DFT results

When the intermediate in the aqueous cleavage of the Si-Si bond of Si(OH)3-SiH2CH3 (a cluster model of carbon-doped silicon) by HF2⁻ (3 further explicit waters, etchant at 1 mol/L, associative path; at this point: adduct) is calculated with B3LYP-D4/C-PCM, the d(Si–Si) for the bond to the leaving group is 2.347 Å, the Si-F bond length (entering group) is 1.797 Å and the angle between the newly bound group and the leaving group at the reaction center is 88 degrees.

When interstitial O atom in the vicinity of the a-Al2O3/a-InGa3Zn2O8 interface (2.2 Å into the amorphous InGa3Zn2O8 from interface 1, bonded to 1 Al + 1 In + 1 Zn at charge +2, bonded to 2 Al + 1 Ga + 1 Zn at charge -2, Fermi level at the VBM of amorphous InGa3Zn2O8, against O2 molecules) is calculated with r²SCAN (remark: one site in one model; the defect moves or rebonds away from this site; not checked against measurements), the E^f (q = +1) is 0.15 eV.